Simulation summary

[r2SCAN] ordered InP0.2Sb0.8 (I-4), at 3 GPa: B0 = 61 GPa
[vdW-DF-cx] SrFeN2 (Cmce), +2.25% biaxial strain in the (100) plane: calculated bandgap energy = 0.0 eV
[HSE06] Nb15Co (Cmmm), +1.6% uniaxial strain along [010]: calculated bandgap energy = 0.0 eV
[MGGAC] tin phosphide (SnP) (R-3m): calculated bandgap energy = 0.4 eV
[HSE06] CdHg4Se3STe (C2221), -2% biaxial strain in the (010) plane: ΔE vs. the undeformed cell = 3.504 meV/atom, mean in-plane stress (negative in compression) = -0.934 GPa
[MS-PBEl] inverse perovskite Ti3InN: formation energy per atom = -0.9 eV per atom
[PBEsol] Cs2NaZnF6 (Fm-3m), -1% biaxial strain in the (111) plane: ΔE vs. the undeformed cell = 0.760 meV/atom, mean in-plane stress (negative in compression) = -0.775 GPa
[Stillinger-Weber (force field)] ordered Cd0.875Hg0.125Se0.125Te0.875 (R3m): Hill shear modulus = 20.09 GPa, Hill Young's modulus EH = 52.29 GPa, elastic modulus C11 = 72.84 GPa, elastic modulus C12 = 30.59 GPa, elastic modulus C13 = 27.96 GPa, elastic modulus C33 = 75.62 GPa
[PBEsol] ordered Ba0.5Ca0.5Te (P4/mmm): elastic modulus C33 = 85.22 GPa, elastic modulus C44 = 12.98 GPa, Poisson's ratio νH in the Hill approximation = 0.261, isotropic aggregate VP = 3.586 km s⁻¹, polycrystalline shear wave velocity = 2.038 km s⁻¹, Debye temperature from elastic wave velocities = 202.2 K
[PET-MAD-S 1.6 (machine-learned potential)] YAu4Ag2 (I4/mmm), +1% biaxial strain in the (001) plane: ΔE vs. the undeformed cell = 2.085 meV/atom, mean in-plane stress (negative in compression) = 1.663 GPa
[r2SCAN] strontium zinc silicide (Sr4Zn3Si) (Pmm2): ρ = 3.898 g cm⁻³, mean nearest-neighbour distance = 2.940 Å, cell parameter a = 4.422 Å, b = 4.668 Å, length of lattice vector c = 11.86 Å, average distance from the Zn site to its 2 nearest neighbors = 2.566 Å
[r2SCAN+rVV10] Zr2HfS2Se4 (P3m1), +0.75% biaxial strain in the (0001) plane: median ħω of optical transitions = 3.729 eV, ΔE vs. the undeformed cell = 1.216 meV/atom, mean in-plane stress (negative in compression) = 1.108 GPa
[CHGNet 0.3.0 (machine-learned potential)] cubic perovskite SrSnO3, +3% biaxial strain in the (111) plane: ΔE vs. the undeformed cell = 15.34 meV/atom, mean in-plane stress (negative in compression) = 5.474 GPa
[r2SCAN] MgCd2O3 (P3m1): ρ = 5.550 g cm⁻³, mean nearest-neighbour distance = 2.085 Å, cell parameter a = 3.482 Å, length of lattice vector c = 16.93 Å, average distance from the Cd site to its 4 nearest neighbors = 2.175 Å
[evGW0@r2SCAN] Ga7P6Sb (Cm): calculated smallest direct gap = 1.704 eV
[HSE06] Li4HF3 (Pm-3m), -1.5% uniaxial strain along [111]: cell volume per atom = 8 Å³ per atom
[PBEsol] cadmium zirconium oxide (CdZrO3) (Pnma), on the lattice of CaZrO3: Hill shear modulus = 70.10 GPa, Hill Young's modulus EH = 184.3 GPa, Poisson's ratio νH in the Hill approximation = 0.314, isotropic aggregate VP = 6.277 km s⁻¹, polycrystalline shear wave velocity = 3.266 km s⁻¹
[GW (G₀W₀@HSE06)] PtSeO4 (Cmcm), at 2.5 GPa: calculated smallest direct gap = 1.921 eV
[AM05] magnesium indium chloride (MgInCl5) (Immm): calculated smallest direct gap = 2.081 eV
[LDA] cesium rubidium manganese oxide (CsRb2MnO4) (I-42m) (remark: doubtful: it includes the strain energy of another functional's geometry): formation energy per atom = -1.9 eV per atom
[SOGGA] zirconium platinum germanide (Zr3Pt4Ge4) (Immm): calculated bandgap energy = 0.0 eV
[PET-OMat-S (machine-learned potential)] Ca-Y-Pt compound CaY2Pt3 (P4/mmm): Hill shear modulus = 31.76 GPa, Hill Young's modulus EH = 84.63 GPa, elastic modulus C11 = 128.4 GPa, elastic modulus C12 = 67.19 GPa, elastic modulus C13 = 61.37 GPa, elastic modulus C33 = 122.0 GPa
[PBEsol] ordered Cd0.5Hg0.5S0.25Te0.75 (P3m1), +1% biaxial strain in the (0001) plane, other dimensions held: ΔE vs. the undeformed cell = 1.917 meV/atom, mean in-plane stress (negative in compression) = 0.940 GPa
[r2SCAN] Ir-Rh-In compound IrRh6In (P4/mmm), +1.5% uniaxial strain along [001]: density of states N(E) averaged over approximately EF ± 0.2 eV = 0.858 states/eV per atom, ΔE vs. the undeformed cell = 2.359 meV/atom, uniaxial stress (tension positive) = 3.670 GPa
[PBEsol] ordered In0.2Al0.8As0.2Sb0.8 (Imm2) (remark: doubtful): average electron effective mass = 0.07 mₑ
[r2SCAN] Mg2CdHgSe4 (I-42m): harmonic mean of the directional hole effective masses = 0.350 mₑ, Hill shear modulus = 15.98 GPa, Hill Young's modulus EH = 43.36 GPa, elastic modulus C11 = 63.73 GPa, elastic modulus C12 = 44.89 GPa
[LAK] In5AlAs4Sb2 (Pmm2): calculated smallest direct gap = 0.465 eV
[revPBE0] Hg3Zn5S6Te2 (P3m1), +1% uniaxial strain along [0001]: calculated bandgap energy = 1.2 eV
[TASK] Sr2LuSbO6 (C2/m): average electron effective mass = 0.47 mₑ
[PET-MAD-S 1.6 (machine-learned potential)] ordered ZnSn0.5Ge0.5N2 (Pmn2_1), +1.5% biaxial strain in the (010) plane: ΔE vs. the undeformed cell = 5.586 meV/atom, mean in-plane stress (negative in compression) = 4.731 GPa
[r2SCAN] Ba2CdPBi (Cmc2_1) (remark: doubtful: this method may have relaxed the cell to another structure than the given one): harmonic mean of the directional hole effective masses = 0.187 mₑ, median ħω of optical transitions = 3.153 eV
[EV93] americium iodide (AmI2) (P2_1/c): calculated bandgap energy = 0.8 eV